We ran rev-vdW-DF2//r²SCAN+rVV10 on the reaction SiH3* → SiH2* + H* (decomposition of an adsorbed fragment; the group's H moves to a surface Si atom that is three or more bonds from its site, and its Si atom bonds to a surface Si atom that is two bonds from its site) at the two atoms of one dimer (Si-SiH3 and Si-H) on otherwise uncovered Si(001)-2×1 surface, one P atom buried just below the reacting site (cell cross-section 2.36 nm² parallel to the surface) (remark: not checked against measurements; a bare dimer is flat rather than buckled in some state) and found that its energy change of the reaction is -0.71 eV and its reaction energy to the product at the most stable site found is -0.98 eV.

We ran r²SCAN-D4//ωB97X-D3(BJ) on the gas-phase dissociative ionization e⁻ + Mo(iPrCp)H → MoH + iPrCp⁺ (rearranged) + 2 e⁻ (remark: not checked against measurements; a ground state's spin is unsure) and found that its thermochemical onset at 0 K is 9.81 eV.

We ran ωB97M-V//ωB97X-D3(BJ) on a ligand-transfer intermediate in the gas-phase reaction HfCl4 + Al(CH3)3 → Hf(CH3)Cl3 + Al(CH3)2Cl (2S+1 = 1, both reactant-side and product-side bonds present) (remark: not checked against measurements) and found that its enthalpy relative to the separated reactants at 298 K is -72.8 kJ/mol.

We ran r²SCAN+rVV10//rev-vdW-DF2 on Co(Me-amd) adsorbed on Co(0001) (Me-amd: N,N'-dimethylacetamidinate) (remark: the same calculation in rev-vdW-DF2 missed its lab check) and found that its formation energy taking Co(s), CH4(g), NH3(g) and H2(g) as the reference states is 4.51 eV.